First-principles data

Calculations on palladium (Fm-3m, no. 225) (stretched along [111], otherwise unconstrained) with r2SCAN (remark: not checked against measurements; a lower, probably false magnetic state was set aside; in r2SCAN an instability sets in before the peak) yield an engineering tensile strain at the peak stress of 27.5 %.
Calculations on tungsten disulphide (P6_3/mmc, no. 194) (2H phase, stretched in the [2-1-10] direction, transverse and shear stresses relaxed) with r2SCAN+rVV10 (remark: not checked against measurements; the structure may change to another form before the highest stress) yield an engineering tensile strain at the peak stress of 22.5 %.
Calculations on Ga2O3 (R-3c) (corundum-type structure, in tension along [10-10], other stresses relaxed) with RPBE (remark: not checked against measurements) yield an engineering tensile strain at the peak stress of 8.4 %.
With r2SCAN, we obtain for niobium monophosphide (I4_1md, no. 109) (NbAs-type, uniaxial tension along [001], other stress components relaxed) (remark: not checked against measurements) an engineering tensile strain at the peak stress of 32.5 %.